Simulation summary

At the PET-OMat-S (machine-learned potential) level, Al$_2$AgAsSe$_2$ [I-4m2, tetragonal] shows a Hill-averaged shear modulus G$_H$ of 23.49 GPa, an E$_{Hill}$ of 61.72 GPa, a C$_{11}$ of 95.32 GPa, a C$_{12}$ of 24.32 GPa, a C$_{13}$ of 44.56 GPa and a C$_{33}$ of 79.81 GPa.